Computed values

| compound | space group | system | theory | remark | axial ⁹¹Zr hyperfine coupling b (A∥ = a + 2b) [MHz] |
|---|---|---|---|---|---|
| monoclinic ZrO2 | - | substitutional Fe on the Zr site (FeZr), charge -2, spin 2, about C1 symmetry, nucleus: Zr with 7 O at 1.96 to 2.34 Å, 3.87 Å from the atom with the most spin | r²SCAN on HSE06 geometries | hardly checked against measurements for such a metal; the isotropic part lacks core polarization; in a test radical the isotropic part was over 25% off the all-electron value | -0.24 |
| HfZrO4 | Pc | W on Hf's site next to a vacancy of O, polar orthorhombic phase, Hf and Zr in alternate (001) planes, charge +1, spin 1/2, on the O site with 2 Hf and 2 Zr at a mean 2.19 Å, about C1 symmetry, nucleus: Zr with 6 O at 2.06 to 2.23 Å, 3.41 Å from the atom with the most spin | r²SCAN on HSE06 geometries | hardly checked against measurements for such a metal; the isotropic part lacks core polarization; in a test radical the isotropic part was over 25% off the all-electron value | 1.28 |